Computed values

Q: What does r2SCAN meta-GGA give for tetragonal LaPd₄Sn₂(001) in P4₂/mnm (d_slab = 10.6 Å)?
A: The nearest-neighbor distance averaged over all atoms is 2.733 Å, the z_max − z_min of the slab's atomic positions is 8.800 Å and the shortest interatomic distance d_min is 2.603 Å.

Task: estimate the HSE06 hybrid DFT result for orthorhombic BeCdSe₂(100) in Pmn2₁ (d_slab = 11.7 Å).
Answer: nearest-neighbor distance averaged over all atoms 2.307 Å, z_max − z_min of the slab's atomic positions 10.55 Å and shortest interatomic distance d_min 2.157 Å

Task: estimate the DFT (PBEsol) result for the (11-20) surface of PdNi in P3m1 (5.3 Å film).
Answer: nearest-neighbor distance averaged over all atoms 2.424 Å, z_max − z_min of the slab's atomic positions 4.097 Å and shortest interatomic distance d_min 2.328 Å

Q: What does r2SCAN meta-GGA give for monoclinic IrPtGe₂(001) in P2₁/m (d_slab = 12.4 Å)?
A: The nearest-neighbor distance averaged over all atoms is 2.476 Å, the z_max − z_min of the slab's atomic positions is 11.23 Å and the shortest interatomic distance d_min is 2.456 Å.

Task: estimate the r2SCAN meta-GGA result for monoclinic CuI₂Br(010) in P2₁/m (d_slab = 11.9 Å).
Answer: nearest-neighbor distance averaged over all atoms 2.500 Å, z_max − z_min of the slab's atomic positions 10.68 Å and shortest interatomic distance d_min 2.408 Å

Q: What does r2SCAN meta-GGA give for tetragonal Ti₂CoZn(110) in P4/mmm (d_slab = 8.5 Å)?
A: The nearest-neighbor distance averaged over all atoms is 2.527 Å, the z_max − z_min of the slab's atomic positions is 6.533 Å and the shortest interatomic distance d_min is 2.400 Å.

Q: What does DFT (PBEsol) give for a (110)-oriented film of Rb₂MnCu₂Te₄ (thickness t ≈ 8 Å (ordered-cell indices), S substitution at the outermost Te sites)?
A: The nearest-neighbor distance averaged over all atoms is 2.593 Å, the thickness excluding van der Waals radii is 7.067 Å and the substituent–host nearest-neighbor distance in the film is 2.123 Å.

Q: What does DFT (PBEsol) give for a (100)-oriented film of TaWAu (t ≈ 8 Å, outermost Au atoms replaced with Ag)?
A: The nearest-neighbor distance averaged over all atoms is 2.719 Å, the thickness excluding van der Waals radii is 7.082 Å and the substituent–host nearest-neighbor distance in the film is 2.809 Å.

Task: estimate the r2SCAN meta-GGA result for hexagonal CaY₃(112̄0) in P6̄m2 (d_slab = 5.4 Å).
Answer: nearest-neighbor distance averaged over all atoms 3.466 Å, z_max − z_min of the slab's atomic positions 4.021 Å and shortest interatomic distance d_min 3.365 Å

Task: estimate the DFT (PBEsol) result for orthorhombic YCoGe₂(001) in Cmcm (d_slab = 6.1 Å).
Answer: nearest-neighbor distance averaged over all atoms 2.486 Å, z_max − z_min of the slab's atomic positions 4.323 Å and shortest interatomic distance d_min 2.298 Å

Task: estimate the r2SCAN meta-GGA result for tetragonal Ti₂TaMn(110) in P4/mmm (d_slab = 4.2 Å).
Answer: nearest-neighbor distance averaged over all atoms 2.462 Å, z_max − z_min of the slab's atomic positions 2.022 Å and shortest interatomic distance d_min 2.380 Å

Task: estimate the r2SCAN meta-GGA result for orthorhombic HfTi₂VO₈(001) in Immm (d_slab = 9.9 Å).
Answer: nearest-neighbor distance averaged over all atoms 1.878 Å, z_max − z_min of the slab's atomic positions 9.166 Å and shortest interatomic distance d_min 1.751 Å

Task: estimate the DFT (PBEsol) result for the (10-10) surface of CoAuCu4Sn6 in P-3m1 (10.6 Å film).
Answer: nearest-neighbor distance averaged over all atoms 2.562 Å, z_max − z_min of the slab's atomic positions 9.451 Å and shortest interatomic distance d_min 2.458 Å

Q: What does r2SCAN meta-GGA give for orthorhombic ScAu₃(001) in Pmmn (d_slab = 10.0 Å)?
A: The nearest-neighbor distance averaged over all atoms is 2.834 Å, the z_max − z_min of the slab's atomic positions is 8.234 Å and the shortest interatomic distance d_min is 2.795 Å.

Task: estimate the r2SCAN meta-GGA result for orthorhombic Zr₄N(110) in Cmce (d_slab = 11.1 Å).
Answer: nearest-neighbor distance averaged over all atoms 2.207 Å, z_max − z_min of the slab's atomic positions 9.769 Å and shortest interatomic distance d_min 2.069 Å

Q: What does HSE06 hybrid DFT give for the (010) surface of TlI3 in Pnma (12.4 Å film)?
A: The nearest-neighbor distance averaged over all atoms is 3.038 Å, the z_max − z_min of the slab's atomic positions is 10.34 Å and the shortest interatomic distance d_min is 2.821 Å.

Task: estimate the HSE06 hybrid DFT result for the (11-20) surface of CsLaTe2 in R-3m (14.1 Å film).
Answer: nearest-neighbor distance averaged over all atoms 3.314 Å, z_max − z_min of the slab's atomic positions 12.45 Å and shortest interatomic distance d_min 3.076 Å

Q: What does HSE06 hybrid DFT give for full-Heusler Sr₂AuBi(110) (d_slab = 13.9 Å)?
A: The nearest-neighbor distance averaged over all atoms is 3.354 Å, the z_max − z_min of the slab's atomic positions is 11.47 Å and the shortest interatomic distance d_min is 3.260 Å.

Q: What does r2SCAN+rVV10 give for a freestanding sheet of rhombohedral GeBi₂Se₄ in R3m (1-layer)?
A: The nearest-neighbor distance averaged over all atoms is 2.814 Å, the thickness excluding van der Waals radii is 10.68 Å and the lattice parameter along the a axis is 4.047 Å.

Task: estimate the r2SCAN+D3(BJ) result for a freestanding sheet of monoclinic ordered SnS₀.₂₅Se₁.₇₅ in Cm (1-layer).
Answer: nearest-neighbor distance averaged over all atoms 2.674 Å, thickness excluding van der Waals radii 3.237 Å, lattice parameter along the a axis 3.808 Å and cell length b 13.14 Å

Task: estimate the r2SCAN meta-GGA result for the (110) surface of TaMn4Al3 in P4/mmm (4.2 Å film).
Answer: nearest-neighbor distance averaged over all atoms 2.607 Å, z_max − z_min of the slab's atomic positions 2.869 Å and shortest interatomic distance d_min 2.570 Å

Q: What does HSE06 hybrid DFT give for monoclinic wolframite ScNbO₄(110) (d_slab = 3.7 Å)?
A: The nearest-neighbor distance averaged over all atoms is 1.911 Å, the z_max − z_min of the slab's atomic positions is 2.313 Å and the shortest interatomic distance d_min is 1.855 Å.

Q: What does r2SCAN meta-GGA give for tetragonal Sc₂Ti₂Sn₂O(100) in I4/mmm (d_slab = 8.2 Å)?
A: The nearest-neighbor distance averaged over all atoms is 2.354 Å, the z_max − z_min of the slab's atomic positions is 6.678 Å and the shortest interatomic distance d_min is 1.993 Å.

Task: estimate the HSE06 hybrid DFT result for trigonal BaCoO₂(101̄0) in P3₁21 (d_slab = 16.4 Å).
Answer: nearest-neighbor distance averaged over all atoms 2.082 Å, z_max − z_min of the slab's atomic positions 16.19 Å and shortest interatomic distance d_min 1.779 Å

Q: What does r2SCAN meta-GGA give for monoclinic Sc₅Co(100) in C2/m (d_slab = 10.1 Å)?
A: The nearest-neighbor distance averaged over all atoms is 2.745 Å, the z_max − z_min of the slab's atomic positions is 8.277 Å and the shortest interatomic distance d_min is 2.580 Å.

Task: estimate the r2SCAN meta-GGA result for the (10-11) surface of BaMg2Ag2Ga2 in R-3m (3.9 Å film).
Answer: nearest-neighbor distance averaged over all atoms 2.734 Å, z_max − z_min of the slab's atomic positions 3.588 Å and shortest interatomic distance d_min 2.488 Å

Task: estimate the DFT (PBEsol) result for the (001) surface of FeCoNi in Pnma (7.4 Å film).
Answer: nearest-neighbor distance averaged over all atoms 2.363 Å, z_max − z_min of the slab's atomic positions 5.961 Å and shortest interatomic distance d_min 2.339 Å

Task: estimate the DFT (PBEsol) result for the (110) surface of MnCu2Ga in Fm-3m (4.1 Å film).
Answer: nearest-neighbor distance averaged over all atoms 2.521 Å, z_max − z_min of the slab's atomic positions 2.296 Å and shortest interatomic distance d_min 2.509 Å

Task: estimate the DFT (PBEsol) result for the (110) surface of Ti3Fe4Ga in P4/mmm (4.1 Å film) (remark: doubtful).
Answer: nearest-neighbor distance averaged over all atoms 2.394 Å, z_max − z_min of the slab's atomic positions 3.001 Å and shortest interatomic distance d_min 2.368 Å

Task: estimate the r2SCAN meta-GGA result for rhombohedral ScZrN₂(112̄0) in R3̄m (d_slab = 11.2 Å).
Answer: nearest-neighbor distance averaged over all atoms 2.183 Å, z_max − z_min of the slab's atomic positions 9.406 Å and shortest interatomic distance d_min 2.122 Å

Task: estimate the r2SCAN meta-GGA result for monoclinic ordered In₀.₂₅Ga₀.₇₅P₀.₅As₀.₅(010) in Cm (d_slab = 10.0 Å).
Answer: nearest-neighbor distance averaged over all atoms 2.389 Å, z_max − z_min of the slab's atomic positions 8.537 Å and shortest interatomic distance d_min 2.312 Å

Q: What does HSE06+D3 give for a freestanding sheet of trigonal LaPtI in P3̄m1 (1-layer)?
A: The nearest-neighbor distance averaged over all atoms is 2.991 Å, the thickness excluding van der Waals radii is 8.249 Å and the lattice parameter along the a axis is 4.392 Å.